Simulation summary

At the DFT-r2SCAN level, sinoite (disilicon dinitride oxide) shows a bulk modulus of 136 GPa.
According to DFT-r2SCAN, MgAl2Ge2 [P-3m1] has a bulk modulus of 67 GPa.
According to DFT-r2SCAN, Al<sub>5</sub>Os<sub>3</sub> [P4/mmm, No. 123] has a bulk modulus of 214 GPa.
According to DFT-r2SCAN, Sn<sub>2</sub>In<sub>4</sub>AuAg<sub>2</sub> [P-3m1, No. 164] has a bulk modulus of 62 GPa.
At the DFT-r2SCAN level, CdCN2 [R-3m] shows a bulk modulus of 99 GPa.
At the DFT-r2SCAN level, Al<sub>3</sub>Cr<sub>4</sub>Y<sub>2</sub>C<sub>3</sub> [C2/m, No. 12] shows a bulk modulus of 127 GPa.
According to DFT-r2SCAN, Mo<sub>2</sub>Nb<sub>3</sub>GdH<sub>4</sub> [P4/mmm, No. 123] has a bulk modulus of 171 GPa.
According to DFT-r2SCAN, Hf<sub>3</sub>In<sub>2</sub>Lu<sub>2</sub>O<sub>12</sub> [P-1, No. 2] has a bulk modulus of 178 GPa.